Calculated properties

formula	space group	theory	result
IrW₅C₄	P-6m2, No. 187	r2SCAN	reflectance at 58.4 nm by TDDFT 37.9 %; reflectance at 30.4 nm by TDDFT 0.62 %; depth of absorption at 58.4 nm by TDDFT 4.8 nm; depth of absorption at 30.4 nm by TDDFT 16.1 nm
Tc₂MoC₂	P6₃/mmc, No. 194	LDA	reflectance at 58.4 nm by TDDFT 35.3 %; reflectance at 30.4 nm by TDDFT 1.08 %; depth of absorption at 58.4 nm by TDDFT 4.7 nm; depth of absorption at 30.4 nm by TDDFT 11.7 nm
AlLiSiS₄	Pc, No. 7	r2SCAN	reflectance at 58.4 nm by TDDFT 8.8 %; reflectance at 30.4 nm by TDDFT 0.20 %; depth of absorption at 58.4 nm by TDDFT 21.9 nm; depth of absorption at 30.4 nm by TDDFT 391.6 nm
WReIrB6	Ama2	r2SCAN	reflectance at 58.4 nm by TDDFT 44.8 %; reflectance at 30.4 nm by TDDFT 0.95 %; depth of absorption at 58.4 nm by TDDFT 5.6 nm; depth of absorption at 30.4 nm by TDDFT 25.1 nm
MgBeSiS4	I-4	r2SCAN	reflectance at 58.4 nm by TDDFT 9.9 %; reflectance at 30.4 nm by TDDFT 0.21 %; depth of absorption at 58.4 nm by TDDFT 20.1 nm; depth of absorption at 30.4 nm by TDDFT 356.4 nm; depth of absorption at 30.4 nm over that at 58.4 nm 17.8
Re2RuIr	P-6m2	r2SCAN	reflectance at 58.4 nm by TDDFT 41.3 %; reflectance at 30.4 nm by TDDFT 0.80 %; depth of absorption at 58.4 nm by TDDFT 3.7 nm; depth of absorption at 30.4 nm by TDDFT 22.2 nm
Be4Si2PN7	C2	r2SCAN	reflectance at 58.4 nm by TDDFT 40.6 %; reflectance at 30.4 nm by TDDFT 1.28 %; depth of absorption at 58.4 nm by TDDFT 5.4 nm; depth of absorption at 30.4 nm by TDDFT 27.0 nm
Re₅MoB₂	Amm2, No. 38	r2SCAN	reflectance at 58.4 nm by TDDFT 43.0 %; reflectance at 30.4 nm by TDDFT 0.51 %; depth of absorption at 58.4 nm by TDDFT 4.4 nm; depth of absorption at 30.4 nm by TDDFT 22.1 nm
Os₇Tc₂C	P-6m2, No. 187	r2SCAN	reflectance at 58.4 nm by TDDFT 41.8 %; reflectance at 30.4 nm by TDDFT 1.16 %; depth of absorption at 58.4 nm by TDDFT 3.6 nm; depth of absorption at 30.4 nm by TDDFT 20.5 nm
W2OsIr	Pmm2	r2SCAN	reflectance at 58.4 nm by TDDFT 42.4 %; reflectance at 30.4 nm by TDDFT 0.85 %; depth of absorption at 58.4 nm by TDDFT 4.2 nm; depth of absorption at 30.4 nm by TDDFT 14.0 nm